crystal & symmetry & case & theory & remark & result \\
\hline
CaCu2Si2 & I4/mmm & 2 GPa & DFT (PBE) & - & mean density of states in a window of roughly ±0.2 eV centred on E_F 0.296 states/eV per atom \\
InS & P6_3mc & - & DFT (r2SCAN) & doubtful & mean density of states in a window of roughly ±0.2 eV centred on E_F 0.487 states/eV per atom; ⟨v_F⟩ 5.400 10⁵ m/s \\
Ga2NAs & R3m & - & DFT (PBE) & - & mean density of states in a window of roughly ±0.2 eV centred on E_F 0.126 states/eV per atom \\
HfNbTiN3 & Imm2 & - & DFT (PBE) & - & mean density of states in a window of roughly ±0.2 eV centred on E_F 0.356 states/eV per atom \\